First-principles data

## monoclinic Ag₃YLa₂O₆ (C2/m)
PBEsol results
Ag-site bond length averaged over the 2 nearest neighbours: 2.021 angstrom